First-principles data

tetragonal STO, technetium incorporated on the titanium sublattice (TcTi), charge +2, spin 1/2, about C1 symmetry, nucleus: Tc with 6 O at 1.82 to 1.98 Å, part of the defect and with the most spin by DD-PBE0 on HSE06 geometries (remark: transition-metal guests' couplings missed their lab check; some of the distortion may be the host's own; the orbital term is left out, and may be large) => ⁹⁹Tc dipolar hyperfine constant b (A∥ = a + 2b) -129 MHz